| Crystal | Space group | System | Method | Formation energy [eV] |
|---|---|---|---|---|
| MgAg₂SiTe₄ | I-42m, no. 121 | neutral silicon-site vacancy, Si-rich | DFT (r2SCAN) | 2.60 |
| AgCu₄Sm | F-43m, no. 216 | neutral copper-site vacancy, Cu-rich | DFT (r2SCAN) | 0.99 |
| Li4Ni3Sn5O16 | P1 | neutral O vacancy, O-rich | r2SCAN+U | 1.23 |
| MoCrSr₂O₆ | I4/m, no. 87 | neutral oxygen-site vacancy, O-rich | DFT (r2SCAN) | 5.51 |